## Ba2Ti2Fe2As4O [I4/mmm, #139]
DFT (r2SCAN) results
density: 5.83 g/cm³
energy above competing phases: 5 meV/atom
cohesive energy: 4.66 eV/atom
states at Fermi level: 0.38 per eV per atom

## Cs2TiCl6 [Fm-3m, #225]
r2SCAN+rVV10 results
density: 3.34 g/cm³
energy above competing phases: -73 meV/atom
cohesive energy: 3.83 eV/atom
experiment: density = 3.28 g/cm³ (298 K)

## Ti4SiN3 [P63/mmc, #194]
DFT (r2SCAN) results
density: 4.99 g/cm³
energy above competing phases: 32 meV/atom
cohesive energy: 6.34 eV/atom
states at Fermi level: 0.45 per eV per atom

## GeC3F [P-3m1, #164]
DFT (r2SCAN) results
density: 2.72 g/cm³
energy above competing phases: 88 meV/atom
cohesive energy: 6.08 eV/atom
states at Fermi level: 0.06 per eV per atom

## CrMn5Al2Si10 [P2]
DFT (r2SCAN) results
density: 5.21 g/cm³
energy above competing phases: 68 meV/atom
cohesive energy: 4.28 eV/atom
states at Fermi level: 0.12 per eV per atom

## CdGa4ON4 [R3m]
DFT (r2SCAN) results
density: 6.44 g/cm³
energy above competing phases: 36 meV/atom
cohesive energy: 4.16 eV/atom

## ordered NaBa0.8Sr0.2MgGaSe4 [P1, #1]
DFT (r2SCAN) results
density: 4.21 g/cm³
energy above competing phases: 42 meV/atom
cohesive energy: 3.67 eV/atom

## Ga4SbAs3 [P-43m]
r2SCAN+rVV10 results
density: 5.42 g/cm³
energy above competing phases: 29 meV/atom
cohesive energy: 3.37 eV/atom

## Ti8C3N4 [C2/m]
DFT (r2SCAN) results
density: 5.08 g/cm³
energy above competing phases: 26 meV/atom
cohesive energy: 6.80 eV/atom
states at Fermi level: 0.26 per eV per atom

## HgInPSe [R3m, #160]
r2SCAN+rVV10 results
density: 6.54 g/cm³
energy above competing phases: 29 meV/atom
cohesive energy: 2.72 eV/atom

## CsRhTe2 [R-3m]
r2SCAN+rVV10 results
density: 6.69 g/cm³
energy above competing phases: 33 meV/atom
cohesive energy: 3.60 eV/atom

## ZrNbWO6(AsO4) [P2, #3]
r2SCAN+rVV10 results
density: 5.39 g/cm³
energy above competing phases: 99 meV/atom
cohesive energy: 6.22 eV/atom